Crystal  Symmetry  Method  Magnetic moment [μB per atom]
MnFe2Pt2Pd5  P4mm  optB88-vdW  1.17
Fe2Pd7  P-31m  PBEsol  0.96